Simulation summary

Rb2BeGeTe2Se2 (space group C2/c, No. 15) by r2SCAN+rVV10 => density 4.23 g/cm³, energy above competing phases 55 meV/atom, cohesive energy 3.32 eV/atom
TiReB3 (space group Cmcm, No. 63) by DFT (PBEsol) => density 9.90 g/cm³, energy above competing phases 80 meV/atom, states at Fermi level 0.22 per eV per atom
Sr6Ti5IrV11MoO48 (space group P1, No. 1) by r2SCAN meta-GGA => density 3.83 g/cm³, energy above competing phases 10 meV/atom, cohesive energy 6.08 eV/atom
W24Mo3TcGeAs (space group P4mm, No. 99) by r2SCAN meta-GGA => density 17.33 g/cm³, cohesive energy 7.38 eV/atom, states at Fermi level 0.399 per eV per atom
CsLa3SnTe3 (space group Pm-3m, No. 221) by r2SCAN+rVV10 => density 5.79 g/cm³, cohesive energy 4.47 eV/atom, states at Fermi level 0.049 per eV per atom
LiAsTeO6 (space group P-31c, No. 163) by r2SCAN+rVV10 => density 5.16 g/cm³, energy above competing phases 0 meV/atom, cohesive energy 4.13 eV/atom
DyO(NO3) (space group Aem2, No. 39) by rev-vdW-DF2 => density 5.36 g/cm³, energy above competing phases 9 meV/atom
Na3TlF6 (space group P21/c, No. 14) by r2SCAN+rVV10 => density 4.75 g/cm³, energy above competing phases 17 meV/atom, cohesive energy 3.74 eV/atom
CsTi6InSnBi4 (space group R3m) by r2SCAN+rVV10 => density 7.20 g/cm³, energy above competing phases 87 meV/atom, cohesive energy 3.88 eV/atom, states at Fermi level 0.74 per eV per atom
ZnTe by r2SCAN+rVV10 => density 5.70 g/cm³, energy above competing phases -363 meV/atom, cohesive energy 2.63 eV/atom [measured: density 5.54 g/cm³ (286 K), cohesive energy 109 kcal/mol (ZnS type, atomization enthalpy at 298 K, thermochemical cycle)]
LaLuO3 (space group Cm, No. 8) by r2SCAN meta-GGA => density 8.08 g/cm³, energy above competing phases 60 meV/atom, cohesive energy 7.08 eV/atom
Al4Si33C36 (space group P3m1, No. 156), no spin by r2SCAN meta-GGA => density 3.20 g/cm³, cohesive energy 6.29 eV/atom
Ra(NO3)2 (space group P-1) by r2SCAN+rVV10 => density 4.65 g/cm³, energy above competing phases 17 meV/atom, cohesive energy 4.34 eV/atom
AcAs (space group Fm-3m, No. 225) by r2SCAN+rVV10 => density 7.59 g/cm³, energy above competing phases -429 meV/atom, cohesive energy 5.23 eV/atom
Bi4O4Se3 (space group Amm2, No. 38) by r2SCAN+rVV10 => density 8.78 g/cm³, energy above competing phases 55 meV/atom, cohesive energy 3.66 eV/atom
CsTi28B32O8N8 (space group P3m1, No. 156) by r2SCAN+rVV10 => density 4.38 g/cm³, energy above competing phases 58 meV/atom, cohesive energy 6.83 eV/atom, states at Fermi level 0.28 per eV per atom